At the r²SCAN+rVV10 level, SnMgAg2Te4 (No. 82) (elements: metals) shows a ΔE for the lowest-energy site swap of two unlike atoms of 0.18 eV.
According to DFT-r2SCAN, phi-Al10Mn3 has a ΔE for the lowest-energy site swap of two unlike atoms of 1.06 eV.
At the DFT-r2SCAN level, L21 GaFeCo2 shows a ΔE for the lowest-energy site swap of two unlike atoms of 0.58 eV.
At the DFT-r2SCAN level, Sr3Cu2Ge3 (Pnma) (elements: metals) shows a ΔE for the lowest-energy site swap of two unlike atoms of 0.38 eV.
According to DFT-r2SCAN, GaFe12Si3 (No. 166) has a ΔE for the lowest-energy site swap of two unlike atoms of -0.04 eV.
According to r²SCAN+rVV10, half-Heusler SnPdZr (remark: another defect is cheaper) has a ΔE for the lowest-energy site swap of two unlike atoms of 4.77 eV.
According to DFT-r2SCAN, Ga2ErSm2 (No. 127) has a ΔE for the lowest-energy site swap of two unlike atoms of 0.22 eV.
At the DFT-r2SCAN level, Ga2CuLiSe4 (No. 82) shows a ΔE for the lowest-energy site swap of two unlike atoms of -0.03 eV.